Computed values

tetragonal BiCa2(101) (space group I4/mmm), Ca-terminated, with Bi beneath, from the bulk band edges | r2SCAN+rVV10 | EA: 2.44 eV
orthorhombic Cd2FSb5Sr5(010) (space group Cmcm), Sr-terminated, with 2 Cd, 2 Sb, F, Sb, 2 Sr, 2 Sr, Sb, F, 2 Sb, 2 Cd, Sr and Sr beneath | r2SCAN+rVV10 | work function Φ: 3.69 eV
orthorhombic CsErSe3Zn (space group Cmcm), hydrogen interstitial (H_i) | r2SCAN+rVV10 with HSE06 band edges (remark: 4f levels left out) | transition level ε(+/-) measured from the VBM: 1.68 eV | transition level ε(+/-) measured down from the CBM: 1.37 eV
monoclinic K4(H2P2O7)2·H2O (space group C2/c), oxygen vacancy (V_O), at (0, 0.5, 0.25), Wyckoff 4e, for the growth condition that minimizes the defect's E_f | r2SCAN with HSE06 band edges (remark: further charges may be stable) | formation energy at the VBM for charge state +2: -3.92 eV | formation energy at the VBM for charge state 0: 1.15 eV
rhombohedral Mg4Se3Te (space group R3m), interstitial tellurium (Te_i) | r2SCAN+rVV10 with HSE06 band edges (remark: further charges may be stable) | number of unpaired electrons in the 0 charge state: 0.00 | number of unpaired electrons in the -1 charge state: 1
ZnSnSb2 (space group I-42d), Sn vacancy, in the growth that favours it most | r2SCAN+rVV10 with HSE06 band edges (remark: further charges may be stable) | formation energy with the Fermi level at midgap: 1.35 eV
tetragonal CuGaMg2Se4 (space group I-42m), gallium vacancy (V_Ga) | HSE (remark: further charges may be stable) | transition level ε(2-/3-) measured from the VBM: 1.72 eV | transition level ε(2-/3-) measured down from the CBM: 0.49 eV
triclinic C16H20Cl2FeMnN6O2(01-2) (space group P-1), HN-terminated, with half a layer of H, CH and C3H beneath | r2SCAN+rVV10 | Mn magnetic moment (topmost sites, within atomic spheres): 4.16 μ_B
Hf3TiO8 (space group P-1), Cl on O's site, site 2i at 0.43 0.66 0.92 | HSE (remark: further charges may be stable) | ZPL energy for hole capture by the 0 charge state: 3.52 eV | lattice relaxation energy for hole capture by the 0 charge state: 0.98 eV | average phonon energy for hole capture in charge state 0: 75 meV | lower bound on the HR factor for hole capture at charge 0: 13.0 | classical energy barrier for hole capture by multiphonon emission at charge 0: 1.64 eV | emission maximum assuming radiative hole capture by a center of charge 0: 2.54 eV
zinc-blende GaAs (space group F-43m), N on As's site, in the growth that favours it most | r2SCAN with HSE06 band edges | formation energy at the VBM for charge state 0: 1.68 eV | formation energy at the VBM for charge state -1: 3.09 eV | formation energy at the VBM for charge state -2: 4.93 eV
monoclinic HfO4Zr (space group Pc), substitutional lanthanum on the hafnium site next to substitutional scandium on the hafnium site (La_Hf–Sc_Hf), ordered alloy phase | r²SCAN (remark: the host may rearrange around La_Hf–Sc_Hf(0)) | transition level ε(0/2-) measured from the VBM: 0.50 eV
Sr2Zr7O16 (space group R-3), La on Sr's site, in the growth that favours it most | r2SCAN with HSE06 band edges | formation energy with the Fermi level at midgap: -1.70 eV
hexagonal NTa (space group P-62m), Sn at infinite dilution | r²SCAN (remark: it replaces Ta) | ΔH_soln (at solute saturation): 2.81 eV | misfit volume ΔV: 3.8 Å³ per solute atom
monoclinic B2S6Sr3 (space group C2/c), sulfur vacancy (V_S), 8f site at (0.07, 0.2, 0.93), most favorable growth conditions for the defect | r2SCAN with HSE06 band edges | formation energy at the VBM for charge state +2: -0.34 eV | formation energy at the VBM for charge state +1: 1.28 eV | formation energy at the VBM for charge state 0: 3.24 eV | formation energy at the VBM for charge state -1: 6.38 eV | formation energy at the VBM for charge state -2: 9.98 eV
fergusonite LuNbO4 (space group C2/c), interstitial H, in the growth that favours it most | r2SCAN with HSE06 band edges | formation energy with the Fermi level at midgap: 0.92 eV
alpha-TiNI (space group Pmmn), interstitial N | r2SCAN+rVV10 with HSE06 band edges (remark: further charges may be stable) | transition level ε(+/-) measured from the VBM: 0.19 eV | transition level ε(+/-) measured down from the CBM: 0.35 eV
4H-AlN (space group P63mc), substitutional beryllium on the aluminum site (Be_Al), 2b site (1/3, 2/3, 0.25) | r2SCAN with HSE06 band edges (remark: further charges may be stable) | ZPL (e⁻ capture at q = 0): 3.86 eV | relaxation energy for electron capture in charge state 0: 1.14 eV | mean phonon energy ħω for electron capture at q = 0: 66 meV | Huang–Rhys factor (lower bound) for electron capture in the 0 charge state: 17.1 | configuration-coordinate crossing-point barrier for electron capture by the 0 charge state: 1.64 eV | emission peak energy for radiative electron capture in charge state 0: 2.73 eV
hexagonal CuGeLa3S7 (space group P63), sulfur vacancy (V_S), Wyck. 6c, x/a = 0.11, y/b = 0.59, z/c = 0.73 | r2SCAN with HSE06 band edges (remark: further charges may be stable) | ZPL (e⁻ capture at q = +2): 1.67 eV | relaxation energy for electron capture in charge state +2: 1.13 eV | mean phonon energy ħω for electron capture at q = +2: 14 meV | Huang–Rhys factor (lower bound) for electron capture in the +2 charge state: 79.8 | configuration-coordinate crossing-point barrier for electron capture by the +2 charge state: 0.06 eV
monoclinic B4Dy4F2O11(20-1) (space group C2/c), BOF-terminated, with O beneath, from the bulk band edges | HSE (remark: 4f levels left out) | EA: 1.12 eV
CaSc2O4 (space group Cmcm), Ca on Sc's site, in the growth that favours it most | r2SCAN with HSE06 band edges (remark: further charges may be stable) | formation energy at the VBM for charge state +1: 2.58 eV | formation energy at the VBM for charge state 0: 1.80 eV | formation energy at the VBM for charge state -1: 2.65 eV
monoclinic CLaO (space group C2/m), substitutional nitrogen on the oxygen site (N_O) | r2SCAN with HSE06 band edges | transition level ε(3+/-) measured from the VBM: 2.42 eV | transition level ε(3+/-) measured down from the CBM: 2.00 eV
monoclinic S4SeSr5 (space group C2/m), substitutional lithium on the strontium site (Li_Sr), site multiplicity 4, Wyckoff letter i, coordinates 0.4, 0, 0.6 | r2SCAN+rVV10 with HSE06 band edges | PL FWHM (300 K, electron capture, initial charge 0): 0.40 eV
α-quartz O2Si (space group P3221), substitutional carbon on the oxygen site next to substitutional zirconium on the silicon site (C_O–Zr_Si) | HSE (remark: C_O–Zr_Si(-2) has rearranged away from the named sites) | net magnetic moment of the defect with charge -2: 0 μ_B
m-O2Zr, substitutional calcium on the zirconium site next to a hydrogen interstitial (Ca_Zr–H_i) | HSE (remark: the host may rearrange around Ca_Zr–H_i(+1)) | net magnetic moment of the defect with charge +1: 0 μ_B